orthorhombic Na2Be5As4 [Imm2] was studied in PBE, where its formation energy equals -0.2 eV per atom.
monoclinic Na3Bi3O8 [Pm] was studied in r²SCAN+D3, where its density equals 7.02 g/cm³ and its energy above competing phases equals 24 meV/atom.
Within r2SCAN, hexagonal Li2PtP [P63/mmc] is found to have a formation energy of -0.8 eV per atom.
tetragonal Na4Fe2OsAs4 [I-42m] was studied in r²SCAN+rVV10, where its magnetic moment equals 0.0 μB per atom.